Simulation summary

| formula | symmetry | system | theory | remark | result |
|---|---|---|---|---|---|
| MnPd$_2$Li | Fm$\bar{3}$m, #225 | - | GGA-PBEsol | - | bulk elastic modulus 123 GPa |
| AuIn | Pnma | - | r²SCAN | - | volume 21.3 Å^3/atom |
| In$_8$Bi$_2$AsP$_3$ | Pm, #6 | - | r2SCAN+rVV10 | - | formation energy per atom -0.10 eV per atom |
| Tl$_2$CrFCl$_3$ | Immm, #71 | - | HSE | - | volume 25.7 Å^3/atom |
| Sc$_5$Pt$_4$Sn | P4/mmm, #123 | +1.6% uniaxial strain parallel to [100] | r²SCAN | doubtful: the k-mesh, or the interpolation on it, may be too coarse | unit-cell parameter c 17.69 Å; shortest Sc nearest-neighbour distance 2.839 Å; ⟨ε$_⊥$⟩ -0.824 % |
| SnGeSi6 | P1 | - | HSEsol | - | calculated energy band gap 0.96 eV |
| CoPt2Ni8 | C2/m | +1% biaxial strain in the (010) plane | PET-OMat-S (machine-learned potential) | - | total energy per atom referenced to zero strain 1.660 meV/atom; mean biaxial stress (tension positive) 2.200 GPa |
| V$_4$HfSiN$_2$ | P$\bar{6}$m2, #187 | - | r²SCAN | doubtful: the cell is unstable against strain in DFT | C$_{11}$ 310.5 GPa; C$_{12}$ 127.7 GPa; C$_{13}$ 143.1 GPa; C$_{33}$ 350.7 GPa; C$_{44}$ -32.33 GPa |